Computed values

According to r2SCAN, Cs$_2$C$_{14}$Te$_3$ (#1) has a density of 3.25 g/cm3, a ΔE vs. competing phases of 43 meV/atom, an atomisation energy per atom of 6.24 eV per atom and a density of states at the Fermi level of 0.11 per eV per atom.
At the r2SCAN level, HfNi$_{14}$Al (#123) shows a density of 9.53 g/cm3, a ΔE vs. competing phases of 63 meV/atom, an atomisation energy per atom of 4.86 eV per atom and a density of states at the Fermi level of 1.02 per eV per atom.
According to r2SCAN, Zr$_{15}$N$_{16}$ (#229) has a density of 6.92 g/cm3, a ΔE vs. competing phases of 17 meV/atom, an atomisation energy per atom of 7.12 eV per atom and a density of states at the Fermi level of 0.34 per eV per atom.
At the r2SCAN+rVV10 level, CsIn$_4$As$_3$Se$_2$ (#131) shows a density of 5.39 g/cm3, a ΔE vs. competing phases of 22 meV/atom and an atomisation energy per atom of 3.25 eV per atom.
According to r2SCAN, Cu2InGaS4 (I-42m) has a density of 4.61 g/cm3, a ΔE vs. competing phases of 3 meV/atom and an atomisation energy per atom of 3.77 eV per atom.
According to r2SCAN, UAl26B54 (P6/mmm) has a density of 3.60 g/cm3, an atomisation energy per atom of 5.38 eV per atom and a density of states at the Fermi level of 0.179 per eV per atom.
At the r2SCAN level, layered alpha-LiAlO$_2$ shows a density of 3.43 g/cm3, a ΔE vs. competing phases of -86 meV/atom and an atomisation energy per atom of 5.68 eV per atom. In the lab, LiAlO2 (R-3m) shows a density of 3.41 g/cm³ (α).
According to r2SCAN+rVV10, Bi$_2$In$_{13}$Se$_{21}$ (#148) has a density of 6.24 g/cm3, a ΔE vs. competing phases of 40 meV/atom, an atomisation energy per atom of 3.28 eV per atom and a density of states at the Fermi level of 0.24 per eV per atom.
According to r2SCAN, ScWC$_2$ (#194) has a density of 9.48 g/cm3, a ΔE vs. competing phases of 19 meV/atom, an atomisation energy per atom of 7.26 eV per atom and a density of states at the Fermi level of 0.74 per eV per atom.
According to r2SCAN, Li$_2$Mg$_3$SnP$_4$ (#121) has a density of 2.60 g/cm3 and an atomisation energy per atom of 3.19 eV per atom.
According to r2SCAN, NaCa$_3$Hf$_4$N$_8$ (#166) has a density of 7.77 g/cm3, a ΔE vs. competing phases of 65 meV/atom, an atomisation energy per atom of 6.06 eV per atom and a density of states at the Fermi level of 0.30 per eV per atom.
At the r2SCAN+rVV10 level, KSrRh3PtBi4 (Pm) shows a density of 10.02 g/cm3, a ΔE vs. competing phases of 84 meV/atom, an atomisation energy per atom of 4.02 eV per atom and a density of states at the Fermi level of 0.47 per eV per atom.
According to r2SCAN, SnSiO$_4$ (#141) has a density of 5.52 g/cm3, a ΔE vs. competing phases of 147 meV/atom and an atomisation energy per atom of 5.51 eV per atom.
At the r2SCAN level, Ge$_5$Te$_2$S$_8$ (#82) shows a density of 3.60 g/cm3, a ΔE vs. competing phases of 30 meV/atom and an atomisation energy per atom of 3.47 eV per atom.
At the r2SCAN level, Hf$_4$Ir$_7$Ge$_6$ (#229) shows a density of 15.31 g/cm3, a ΔE vs. competing phases of -33 meV/atom, an atomisation energy per atom of 6.60 eV per atom and a density of states at the Fermi level of 0.19 per eV per atom.
According to r2SCAN, In2AlN3 (Cmc21) has a density of 6.08 g/cm3, a ΔE vs. competing phases of 12 meV/atom and an atomisation energy per atom of 4.39 eV per atom.